Computed values

Compound & Space group & Case & Functional & Remark & Phonon frequency at 50% thermal conductivity accumulation [THz] & Phonon mean free path at 50% cumulative thermal conductivity [nm] \\
\hline
c-boron arsenide & - & O interstitial defect, defect charge q = 0, n$_{def}$ = 1 × 10^20 cm^-3, T = 300 K, RTA solution & PBEsol (partly with r²SCAN force constants) + T-matrix and Boltzmann transport & the same calculation in r2SCAN missed its lab check; from a small supercell, whose images affect the defect strongly; rough, as an atom is too loosely held to be harmonic & 3.5 & 320 \\
ZB indium phosphide & - & W replacing In, charge state +1, 2 unpaired electrons, free-carrier scattering neglected, defect concentration 1 × 10²⁰ cm⁻³, T = 300 K, RTA & r²SCAN + T-matrix and Boltzmann transport & this method missed its lab check on dopants that give free carriers; the defect's scattering is probably a little low; leaves out scattering by the defect's spin or reorientation & 1.3 & 440 \\
magnesium oxide (MgO) & Fm$\bar{3}$m & Cl replacing O, defects of charge +1 at 1×10²⁰ cm⁻³, 300 K, single-mode relaxation time approximation, no scattering by free electrons or holes & r²SCAN + T-matrix and Boltzmann transport & this method missed its lab check on dopants that give free carriers; the defect's scattering is probably a little low & 5.6 & 39 \\
rutile tin dioxide & - & P replacing Sn, defects of charge +1 at 1×10²⁰ cm⁻³, 300 K, single-mode relaxation time approximation, no scattering by free electrons or holes & PBEsol (partly with r²SCAN force constants) + T-matrix and Boltzmann transport & the same calculation in r2SCAN missed its lab check on dopants that give free carriers; the defect's scattering is probably a little low & 2.5 & 68 \\
zinc-blende GeSi & - & Bi replacing Si, ordered model, q = +1, n$_{def}$ = 1×10²⁰ cm⁻³, T = 300 K, BTE-RTA without phonon-carrier scattering & HSE06 (partly with r²SCAN force constants) + T-matrix and Boltzmann transport & the same calculation in r2SCAN missed its lab check on dopants that give free carriers; from a small supercell, whose images affect the defect strongly; the real, disordered material conducts heat much less well & 2.6 & 110 \\
beta-silicon nitride & - & N vacancy, 6h N site, charge +1, no free-carrier scattering, 1e20 defects/cm³, 300 K, relaxation-time approximation & r²SCAN + T-matrix and Boltzmann transport & this method missed its lab check on dopants that give free carriers; the defect's scattering is probably a little low; this method makes the pure crystal's conductivity far too high; a lower structure may have been missed; this charge state may not be the stable one & 3.1 & 320 \\
β-silicon carbide & - & K replacing C, defects of charge +3 at 1×10²⁰ cm⁻³, 300 K, single-mode relaxation time approximation, no scattering by free electrons or holes & HSE06 (partly with r²SCAN force constants) + T-matrix and Boltzmann transport & the same calculation in r2SCAN missed its lab check on dopants that give free carriers; the defect's scattering is probably a little low; may not be converged in the phonon mesh; from a small supercell, whose images affect the defect strongly & 2.1 & 1600 \\
wurtzite aluminum nitride & P6$_3$mc & Pt replacing Al, charge q = 0, 2S = 3, n$_{def}$ = 1×10²⁰ cm⁻³, T = 300 K, BTE-RTA & r²SCAN + T-matrix and Boltzmann transport & this method missed its lab check; leaves out scattering by the defect's spin or reorientation & 6.7 & 70 \\